Calculations on a Zr substitutional in cubic diamond (carbon) (charge -1, spin 1/2, about D2d symmetry, nucleus: Zr with 12 C at 1.93 to 2.60 Å, part of the defect and with the most spin) with hybrid DFT (HSE06) (remark: hardly checked against measurements for such a metal; much of the isotropic part may be the PAW potential's error; the isotropic part is numerically unsure by about 3 MHz; the orbital term is left out, and may be large; the isotropic part lacks core polarization) yield a ⁹¹Zr principal hyperfine coupling constant of smallest magnitude of 35.5 MHz, an A(⁹¹Zr) principal value (middle in magnitude) of 35.5 MHz and an A(⁹¹Zr) principal value (largest in magnitude) of 80.1 MHz.

Calculations on an O atom (bonded to 1 Ga and 2 Zn; 3.10 Å from the defect) at an O vacancy (charge 0; the missing O was bonded to 2 Ga and 2 Zn; nearest metals Ga at 1.5 Å, Zn at 1.5 Å, Ga at 1.9 Å, Zn at 2.9 Å and Ga at 3.5 Å) in non-crystalline Ga-Zn oxide of metal composition Ga:Zn = 1:2 with LAK on r2SCAN geometries (remark: such values missed their lab check; a learned potential made the glass) yield a ¹⁷O quadrupolar coupling constant C_Q of 4.36 MHz.

With DFT (r2SCAN), we obtain for an In atom (neighbours O at 2.07, 2.17, 2.19 and 2.20 Å; H at 1.87 Å; nearest metal In at 3.04 Å; 1.87 Å from the defect) at interstitial H (charge -1; as H on metal; nearest metals In at 1.9 Å, In at 2.0 Å, Zn at 2.7 Å, In at 3.2 Å and In at 3.4 Å) in amorphous In-Zn oxide (In:Zn = 5:1) (remark: not checked against measurements; a learned potential made the glass; usually not the lowest form at this charge; without the cell's charged background, about 0.2 eV higher per unit of positive charge; with the core hole its sign may differ) a ΔE_B(In 1s, initial state) with respect to the pristine-film In average of 0.41 eV and a change in the atom's initial-state In 1s binding energy on introducing the defect of -0.30 eV.

Calculations on the aqueous cleavage of the Si-C bond of SiF3-CH=CH2 (a cluster model of a low-k film, as made or after a plasma) by acid hydrolysis with H3O⁺ (3 additional explicit water molecules, 1 M etchant, associative pathway, not the lowest path found) with LC-ωPBE-D3(BJ)/SMD//B3LYP-D4 (remark: this method missed its lab check; probably too high, as the hydronium must stay beside the bond) yield an effective activation Gibbs energy at 25 °C (maximum rise above the lowest preceding minimum, reactants included) of 148.8 kJ/mol.

Calculations on aqueous [Bi(C2H4NO2)2(H2O)3]⁺ (roughly pentagonal bipyramidal, singlet, ligand bound by 2 amine N and 2 carboxyl O; ligand, in any protonation state: glycinate) with B3LYP-D4/C-PCM with no outer waters yield a distance from the most positive H to its bonded O atom of 0.971 Å, an E_ZPE of 552.8 kJ/mol and a coordination number of Bi of 7.

With hybrid DFT (HSE06), we obtain for Pd on Mg's site in MgZn3Se4 in P-43m (an ordered alloy) a luminescence band width at 300 K for capture of a hole by the defect with charge -1 of 0.31 eV.

Calculations on MoO2I2 on CO/Mo(110) at a precoverage of 10.7 CO/nm² (cell cross-section 1.12 nm^2) with rev-vdW-DF2 (remark: this method missed its lab check on clean surfaces; the layer rearranges into a higher form than its reference, and a lower one may exist; it may split as it lands) yield a change in adsorption energy relative to the clean surface (positive = weaker binding) of 4.47 eV.

Calculations on the reaction O-SiH3* + AcOH → O-SiH2(OAc)* + H2 (co-reactant's ligand exchange; following O-H* + SiH3(NiPr2) → O-SiH3* + HNiPr2; the grafted Si is bonded to one O of the surface) on OH-terminated α-cristobalite SiO2(101) with 4.9 OH nm⁻² as single silanols (slab area 1.63 nm² per cell) with r2SCAN+rVV10 yield a post-reaction bond distance R(Si-O) of the newly formed bond of 1.69 Å.

Calculations on a pair made of a Ge-on-Al substitution and an O-on-N substitution in wurtzite aluminium nitride in P6_3mc, #186 (charge +1, spin 1/2, about Cs symmetry, nucleus: Al with 1 O at 1.84 Å and 3 N at 1.86 to 1.89 Å, 3.3 Å from the atom with the most spin) with DD-PBE0 on HSE06 geometries (remark: this charge is never the stable one; the isotropic part lacks core polarization) yield an isotropic component of the aluminum-27 hyperfine interaction of -4.51 MHz and an axial part b of the aluminum-27 hyperfine interaction (A∥ = A_iso + 2b) of 0.59 MHz.

Calculations on interstitial Cr in trigonal yttrium oxide fluoride with hybrid DFT (HSE06) (remark: a lower state may be missing; a further charge may be stable; the carriers may be the host's own; a charge may not be stable; this method missed its lab check) yield a most positive thermodynamically stable charge state of 4 e and a lowest stable defect charge state of -2 e.

Calculations on an O atom (bonded to 1 In and 3 Zn; 2.54 Å from the defect) at interstitial H (charge -1; as H on metal; nearest metals Zn at 1.7 Å, Zn at 1.8 Å, Zn at 1.9 Å, Zn at 2.4 Å and Ga at 3.1 Å) in amorphous In-Ga-Zn oxide (In:Ga:Zn = 1:3:6) with DFT (r2SCAN) (remark: such values missed their lab check; a learned potential made the glass; usually not the lowest form at this charge; includes a lasting rearrangement of the glass) yield a ¹⁷O quadrupolar coupling constant C_Q of 2.08 MHz and a η (EFG) of 0.17.

Calculations on one silicon atom on free-standing single-layer hexagonal BN containing a single boron vacancy with RPBE-D3(0) on r2SCAN+rVV10 geometries (remark: r2SCAN+rVV10 missed the one such barrier measured; only between two bound sites, not for getting free; leaving the opening costs more; partly strain, at r2SCAN+rVV10's lattice constant) yield a barrier height for translocation through the sheet starting from where it lands of 2.34 eV.